Task: estimate the r2SCAN+rVV10 result for lanthanum yttrium zinc telluride (La2YZnTe5) [Cmc21].
Answer: average La Bader charge 1.66 e, average Y Bader charge 1.78 e, average Zn Bader charge 0.46 e and average Te Bader charge -1.11 e

Q: What does r2SCAN give for Ba2Zn3In4Sn intermetallic [P-4m2]?
A: The average Ba Bader charge is 1.23 e, the average Zn Bader charge is -0.32 e, the average In Bader charge is -0.27 e and the average Sn Bader charge is -0.42 e.

Task: estimate the r2SCAN result for V7As4 [C2/m].
Answer: average V Bader charge 0.85 e and average As Bader charge -1.48 e

Q: What does r2SCAN+rVV10 give for Ba2GeSbTe5 [Cmc21]?
A: The average Ba Bader charge is 1.41 e, the average Ge Bader charge is 0.38 e, the average Sb Bader charge is 0.66 e and the average Te Bader charge is -0.77 e.

Task: estimate the r2SCAN+rVV10 result for C12H12N4O4Zn [P-1].
Answer: average Zn Bader charge 1.29 e, average C Bader charge 0.17 e, average O Bader charge -0.64 e, average N Bader charge -0.43 e and average H Bader charge 0.08 e

Task: estimate the r2SCAN result for LaCoAl5 intermetallic [P4/mmm].
Answer: average La Bader charge 0.89 e, average Co Bader charge -3.45 e and average Al Bader charge 0.51 e

Task: estimate the r2SCAN+U result for magnesium vanadium oxide (Mg5VO6) [C2/m].
Answer: average Mg Bader charge 1.75 e, average V Bader charge 1.44 e and average O Bader charge -1.69 e

Task: estimate the r2SCAN result for Zr4Ni3Rh [Pmm2].
Answer: average Zr Bader charge 1.49 e, average Ni Bader charge -1.40 e and average Rh Bader charge -1.74 e

Q: What does r2SCAN give for CeMgNi2As2 [P-3m1]?
A: The average Ce Bader charge is 1.52 e, the average Mg Bader charge is 1.63 e, the average Ni Bader charge is -0.41 e and the average As Bader charge is -1.17 e.

Task: estimate the r2SCAN result for HfTa2Al2 intermetallic [P4/mbm].
Answer: average Hf Bader charge 1.14 e and average Ta Bader charge -0.28 e

Task: estimate the r2SCAN+rVV10 result for KNa2Ag2Br5 [C2/m].
Answer: average K Bader charge 0.82 e, average Na Bader charge 0.87 e, average Ag Bader charge 0.53 e and average Br Bader charge -0.72 e

Task: estimate the r2SCAN+rVV10 result for C4H12F6N2Si [C2/c].
Answer: average N Bader charge -1.11 e, average H Bader charge 0.24 e, average Si Bader charge 3.41 e, average C Bader charge 0.29 e and average F Bader charge -0.87 e